formula  method  E_f [eV atom⁻¹]  measured
monoclinic cupric oxide  r2SCAN+U  -0.80  formation enthalpy -157.3 kJ/mol, or -0.8152 eV/atom (tenorite, 298 K)